Calculated properties

r²SCAN+rVV10 predicts that an unsupported 8-cation-layer (100) slab cleaved from ferroelectric o-HfO2 (Pca21) (polar axis c, in-plane lattice relaxed, with areas as cut, bare) (remark: not checked against measurements; the k-mesh can miss a band edge) has an electron affinity (from the bulk band edge, mean of both faces) of 3.27 eV.
CCSD(T)//ωB97X-D3(BJ) predicts that electron-impact dissociative attachment of ZnHI gas forming ZnI and H⁻ (remark: not checked against measurements) has a thermochemical threshold energy at 0 K of 2.55 eV.
rev-vdW-DF2 predicts that substitutional O at the Ti site 3.1 Å below the Si/Ti-terminated TiSi(210) surface (axes b < c < a, O relaxes off the site) has a height of O above the clean surface's top atoms of -2.17 Å, a displacement of O from the lattice site of 1.67 Å, a distance from O to the nearest Si of 1.83 Å, a distance from O to the nearest Ti of 2.02 Å, a Bader charge of O of -1.40 e and a largest displacement of a host atom of 0.41 Å.
HSE06 (partly with r²SCAN force constants) + T-matrix and Boltzmann transport predicts that a vacant O lattice site in β-gallium(III) oxide (threefold (two octahedral Ga neighbors) O site, neutral, 1e20 defects/cm³, averaged over directions) (remark: the same calculation in r2SCAN missed its lab check; probably a little high, from the phonon mesh; a lower structure may have been missed; this charge state may not be the stable one) has a reduction of the lattice thermal conductivity at 300 K of 17 % and an added thermal resistivity at 300 K of 12 m K/kW.